DFT results

Rb3CdH5 (I4/mcm), +2.4% biaxial strain in the (001) plane by GGA-PBEsol -> ε_s 10.4
rhombohedral MgCdZn2S4 (R3m, No. 160), -2.4% uniaxial strain along [11-20] by r²SCAN (remark: without LO-TO splitting) -> highest Γ-point phonon frequency 388 cm-1
orthorhombic Cs4Au2SbP (Amm2, No. 38) by DFT-LDA -> calculated VBM–CBM gap 0.71 eV
rhombohedral Sc4Al3N7 (R3m, No. 160) by r²SCAN -> electron effective mass 0.41 m_0
Mo2GaC MAX phase (P63/mmc), +2% biaxial strain in the (0001) plane by MACE-MPA-0 (machine-learned potential) -> energy difference ΔE with respect to the unstrained lattice 7.744 meV per atom, mean in-plane normal stress in the tension-positive convention 4.505 GPa
monoclinic Mg2ZnO3 (Cc, No. 9), +2.4% biaxial strain in the (001) plane, other dimensions held by r²SCAN -> ε_s 7.0
trigonal Al4PAsSb2 (P3m1, No. 156) by r²SCAN -> volumetric mass density 3.736 g/cm3, average nearest-neighbour interatomic distance 2.504 Å, a-axis lattice constant 4.142 Å, unit cell dimension c 13.68 Å, ⟨d⟩ from the Al site to its 4 NNs 2.549 Å
monoclinic CsCu3S2 (C2/m, No. 12) by HSE -> ΔE_f -0.61 eV per atom
BaZn4Ge2Si (P4/mmm) by GGA-PBEsol -> ΔE_f -0.24 eV per atom
rhombohedral ScTaO2 (R3m, No. 160) by HSE -> calculated VBM–CBM gap 0.00 eV
cubic Cu2P (Fm-3m, No. 225) by optB86b-vdW -> volume per atom 13.6 Å^3/atom
orthorhombic VMo5 (Cmmm, No. 65) by r²SCAN -> volume per atom 15.2 Å^3/atom
tetragonal Ti3Co2Cu (P4/mmm, No. 123), +3% biaxial strain in the (001) plane, other dimensions held by r²SCAN (remark: doubtful) -> net spin moment 0.17 μB per atom
trigonal K2ThSb2 (P-3m1, No. 164) by GGA-PBEsol -> min. optical phonon freq. at Γ (imag. as negative) 83.23 cm-1
Mg2PtAg (P4/mmm) by PET-MAD-S 1.6 (machine-learned potential) -> volume per atom 16.7 Å^3/atom
cubic MgTiRuIr (F-43m, No. 216) by DFT-LDA (remark: without LO-TO splitting) -> highest Γ-point phonon frequency 355 cm-1
monoclinic In5Ga (C2/m, No. 12) by GGA-PBEsol -> ⟨d⟩ from the Ga site to its 12 NNs 3.255 Å
hexagonal Na2TiF6 (P-62m, No. 189), on the lattice of Na2ZrF6 by r²SCAN -> average nearest-neighbour interatomic distance 2.091 Å, ⟨d⟩ from the Ti site to its 9 NNs 2.104 Å
ZrTi2Te6 (P-31m) by PBEsol+DMFT -> largest persistent d-electron local moment in the paramagnet 0.117 μ_B, maximum instantaneous local moment of a d shell 1.534 μ_B, quasiparticle mass renormalisation 1.113
cubic RbMgRhH6 (F-43m, No. 216) by GGA-PBEsol -> electron effective mass 0.60 m_0
ZrPd (Cmcm) by PET-OMAD-S (machine-learned potential) -> K_0 135 GPa
rhombohedral CsRbSrS2O8 (R3m, No. 160) by r²SCAN+D3(BJ) -> calculated lowest direct band-gap energy E_dir 6.661 eV
tetragonal Ti4IrAg (P4/mmm, No. 123), at 8 GPa by r²SCAN+SOC -> volume per atom 15.5 Å^3/atom
cubic Sr6ZrO8 (Fm-3m, No. 225), at 6 GPa by r²SCAN -> a-axis lattice constant 9.972 Å, volumetric mass density 4.989 g/cm3, average nearest-neighbour interatomic distance 2.321 Å, minimum first-shell distance around O 2.125 Å, maximum distance from O to its first-shell neighbors 2.493 Å, volume change -5.523 %